Calculated properties

[HSE] ZnGaF₅ (space group Immm, No. 71): lattice constant a = 3.711 Å, lattice constant b = 6.331 Å, lattice constant c = 7.578 Å, density = 4.292 g/cm³, mean distance to the nearest neighbour = 1.884 Å, shortest distance from F to its first shell of neighbours = 1.856 Å
[GGA-PBEsol] SnTe₂ (space group Fd3̄m, No. 227): volume = 30.4 Å³/atom
[HSE] KWOsO6 (space group P312): theoretical band gap = 1.82 eV
[HSE12s] TiAg (space group R3̄m, No. 166): density of states within about 0.4 eV of the Fermi level = 1.034 states/eV per atom
[HSE] Li4SnSiS6 (space group P1), +4.5% uniaxial strain along [100], other dimensions held: onset of strong absorption (10 per μm) = 3.769 eV, reflectance at 589 nm = 13.29 %, refractive index at 589 nm = 2.148, extinction coefficient at 589 nm = 0.000, refractive index at 193 nm = 2.594, extinction coefficient at 193 nm = 1.062
[GLLB-SC] AuInGeSe₂S₂ (space group C2, No. 5), +0.8% uniaxial strain along [100]: theoretical band gap = 1.72 eV
[GGA-PBEsol] MgLaIrGe₂ (space group F222, No. 22), I-4m2 order: volume = 19.2 Å³/atom
[GGA-PBEsol] Sr₂LaNbO₆ (space group C2/m, No. 12): hole mass (harmonic mean over directions) = 3.280 m_e, shear modulus (Hill average) = 46.45 GPa, Young's modulus (Hill average) = 124.7 GPa, Poisson's ratio (Hill average) = 0.343, longitudinal speed of sound in a polycrystal = 5.884 km/s
[r²SCAN] Fe3Au8 (space group C2/m), on the lattice of Fe3Pd8: bulk modulus = 297 GPa
[MACE-MPA-0 (machine-learned potential)] Nb₄Mn₄Ni₄Zn₃Ga (space group P4̄3m, No. 215): formation energy = -0.10 eV/atom
[r²SCAN] YPt₂Ge₂ (space group I4/mmm, No. 139): density of states within about 0.2 eV of the Fermi level = 0.482 states/eV per atom
[rev-vdW-DF2] WSn3S2Se6 (space group P2/m): density of states within about 0.4 eV of the Fermi level = 0.363 states/eV per atom
[r²SCAN] CaMg₅ZnCu (space group C2/c, No. 15): volume = 22.1 Å³/atom
[GGA-PBEsol] Lu₃O (space group P6₃22, No. 182): formation energy = -1.42 eV/atom
[GGA-PBEsol] Mn3Co3Ni2 (space group Immm): density = 8.758 g/cm³, mean distance to the nearest neighbour = 2.398 Å, lattice constant a = 2.922 Å, lattice constant b = 3.868 Å, mean distance from the Mn site to its first shell of neighbours = 2.545 Å
[PBEsol+DMFT] Fe₂Co (space group P3̄m1, No. 164): largest lasting moment of a d shell in the paramagnet = 1.913 μB, largest instantaneous moment of a d shell = 2.413 μB
[GFN1-xTB (tight binding)] ramsdellite-type TiO₂, +2.4% uniaxial strain along [001]: theoretical smallest direct gap = 2.036 eV [observed: unstrained TiO2 (anatase, I41/amd): smallest direct gap 3.5 eV]
[r²SCAN] HfSnGe₂O₈ (space group C2/m, No. 12): lattice constant a = 9.233 Å, lattice constant b = 6.095 Å, lattice constant c = 4.613 Å, density = 7.299 g/cm³, mean distance to the nearest neighbour = 1.927 Å, β of the conventional cell = 90.94 °
[PET-OMat-S (machine-learned potential)] In₂Ga₃Al₂Sb₇ (space group R3m, No. 160): formation energy = -0.12 eV/atom
[r²SCAN] MgCd2ZnTe4 (space group R3m), -2.25% biaxial strain in the (0001) plane: electron effective mass = 0.12 m_e
[AM05] CoGe₂ (space group P4₂/mnm, No. 136), +2% biaxial strain in the (001) plane: theoretical band gap = 0.00 eV [observed: unstrained CoGe2 (phase not stated): band gap 0 eV (metallic, no gap)]
[HISS] Mg₃La₂LuN₃O₃ (space group C2/m, No. 12) (remark: doubtful): electron effective mass = 0.66 m_e
[GGA-PBEsol] stannite-type Cu₂CdSnSe₄, -3% uniaxial strain along [100], other dimensions held: energy relative to the unstrained cell = 5.883 meV/atom, uniaxial stress, positive in tension = -2.500 GPa
[HSE] La₆As₃PSe₂ (space group C2/m, No. 12): volume = 28.7 Å³/atom